Computed values

When TiMoN (P4/nmm) is calculated with GGA-PBEsol, the frequency of the lowest Γ-point optical mode (negative values denote imaginary frequencies) is 136.4 cm-1.